First-principles data

We ran HSE12s on an aluminum-on-cobalt substitution (Al_Co) (site 2 of 4) in CuCo₃ in P6̄m2, No. 187 (16.7% Al) (remark: doubtful: the cell isn't fully relaxed) and found that its N(E) within ~0.4 eV of EF is 0.304 states/eV per atom, its degree of spin polarisation around EF is -25.79 %, its cell spin magnetic moment is 10.06 Bohr magnetons and its largest atomic spin magnetic moment is 2.368 Bohr magnetons.
We ran HISS on a neutral Mg vacancy in CaMg2Zn9 in C2/m (36-atom cell) and found that its N(E) within ~0.4 eV of EF is 0.228 states/eV per atom.
When CaLa3Te4 in Cmmm is calculated with HSE06, the N(E) within ~0.4 eV of EF is 0.469 states/eV per atom.
When GeSi₄C₄Sn in Cm, No. 8 is calculated with HSE06, the N(E) within ~0.4 eV of EF is 0.080 states/eV per atom.
When Cr3Si-type AlNb₃ is calculated with OFR2, the N(E) within ~0.4 eV of EF is 1.276 states/eV per atom.
We ran r2SCAN on a silver-on-rhodium substitution (Ag_Rh) (site 1 of 2) in Rh₂Sr in P6₃/mmc, No. 194 (4.17% Ag) and found that its N(E) within ~0.4 eV of EF is 0.903 states/eV per atom.
We ran r2SCAN+SOC on Rh₆MgSiAs₃ in P6̄m2, No. 187 and found that its N(E) within ~0.4 eV of EF is 0.432 states/eV per atom.
When a neutral hydrogen interstitial (Hᵢ) in Ni₃Pt₂Fe₃ in P4mm, No. 99 (32-atom cell) is calculated with r2SCAN, the N(E) within ~0.4 eV of EF is 0.672 states/eV per atom, the degree of spin polarisation around EF is -58.54 %, the cell spin magnetic moment is 48.52 Bohr magnetons and the largest atomic spin magnetic moment is 3.259 Bohr magnetons.
When I substituting for Se in NiAs-type TiSe in P63/mmc (1 in 18) is calculated with TM (remark: doubtful: the average over energy may be far from the value at the Fermi level itself, and can even change the other way), the N(E) within ~0.4 eV of EF is 0.723 states/eV per atom.
When Nb₂ScYGe₂ in P4mm, No. 99 is calculated with vdW-DF-cx, the N(E) within ~0.4 eV of EF is 0.805 states/eV per atom.
We ran PBEsol on a neutral vacant zinc site (Va_Zn) (site 1 of 2) in Zn₆NiMn in P4/mmm, No. 123 (32-atom cell) and found that its N(E) within ~0.4 eV of EF is 0.426 states/eV per atom, its degree of spin polarisation around EF is -12.82 %, its cell spin magnetic moment is 11.66 Bohr magnetons and its largest atomic spin magnetic moment is 3.052 Bohr magnetons.
When a neutral Pd vacancy (site 2 of 3) in Sr2Pd4GeBi3 in P-4m2 (30-atom cell) is calculated with PBEsol, the N(E) within ~0.4 eV of EF is 0.529 states/eV per atom.
We ran PBEsol on Al₈Ag₄CaSi in P4mm, No. 99 and found that its N(E) within ~0.4 eV of EF is 0.287 states/eV per atom.
When an antimony-on-germanium substitution (Sb_Ge) (9-fold site) in Co₂FeGe₂ in Pmma, No. 51 (12.5% Sb) is calculated with PBEsol, the N(E) within ~0.4 eV of EF is 0.881 states/eV per atom, the degree of spin polarisation around EF is -29.19 %, the cell spin magnetic moment is 9.856 Bohr magnetons and the largest atomic spin magnetic moment is 2.170 Bohr magnetons.
We ran HSE06 on Mo2Ru4CuAl in R-3m and found that its N(E) within ~0.4 eV of EF is 0.156 states/eV per atom.
We ran LDA on Ru3NiAl6 in Amm2 and found that its N(E) within ~0.4 eV of EF is 0.341 states/eV per atom.
When a gallium-on-germanium substitution (Ga_Ge) (5-fold site) in Zn₄CaGe₃ in P4/mmm, No. 123 (1 in 12) is calculated with HSE06, the N(E) within ~0.4 eV of EF is 0.150 states/eV per atom.
We ran N12 on Y substituting for Sr in SrAuIn2Ge in I4mm (1 in 5) and found that its N(E) within ~0.4 eV of EF is 0.351 states/eV per atom.
We ran HSE06 on a neutral O vacancy (next to 1 Mn, 1 Rh and 1 Te) in MnRh2TeO8 in P2/m (24-atom cell) and found that its N(E) within ~0.4 eV of EF is 0.095 states/eV per atom, its degree of spin polarisation around EF is 65.73 %, its cell spin magnetic moment is 6 Bohr magnetons and its largest atomic spin magnetic moment is 3.412 Bohr magnetons.
We ran r2SCAN on a molybdenum-on-tungsten substitution (Mo_W) in Zn₆W in Fm3̄m, No. 225 (1 in 4) and found that its N(E) within ~0.4 eV of EF is 0.509 states/eV per atom.
When Co substituting for Ni (site 1 of 2) in Ni4ZnO8 in R-3m (1 in 8) is calculated with PBEsol (remark: not the ground state), the N(E) within ~0.4 eV of EF is 0.560 states/eV per atom, the degree of spin polarisation around EF is 10.28 %, the cell spin magnetic moment is 2.011 Bohr magnetons and the largest atomic spin magnetic moment is 1.448 Bohr magnetons.
When Mo₂Ti₃WC₆ in C2/m, No. 12 is calculated with optB88-vdW, the N(E) within ~0.4 eV of EF is 0.345 states/eV per atom.
When a silver-on-lithium substitution (Ag_Li) in RuBa₂LiO₆ in Fm3̄m, No. 225 (1 in 4) is calculated with r2SCAN, the N(E) within ~0.4 eV of EF is 0.424 states/eV per atom, the degree of spin polarisation around EF is 74.57 %, the cell spin magnetic moment is 5.164 Bohr magnetons and the largest atomic spin magnetic moment is 0.786 Bohr magnetons.
We ran PBEsol on Ni₄Hf₃Si₄ in Immm, No. 71 and found that its N(E) within ~0.4 eV of EF is 0.374 states/eV per atom.